DFT results

adsorbate-free Mo (110) facet, O atom (bonded to C, and to 2 Mo of the surface) of intact adsorbed butanal, coverage 0.89 × 10¹⁴ cm⁻²; PBEsol ΔSCF on r2SCAN+rVV10 geometries (remark: its lab check passed, but had no case like this); binding energy of the O 1s photoemission line (zero at the Fermi level, calibrated using one measured line) 531.42 eV